Formula  Case  Theory  Remark  Bader effective charge of the Ta being attacked [e]  Bader charge q(O) of the leaving atom [e]
amorphous Ta2O5  reaction Ta-O + H2S → Ta-SH + H-O of one molecule with one Ta-O bond, at one 1.87 Å bond picked as typical, with the attacked Ta bonded to 6 O, and the leaving O to 2 Ta at an angle of 135° to the bond, before the molecule comes  r²SCAN+rVV10  a learned potential made the glass  2.94  -1.16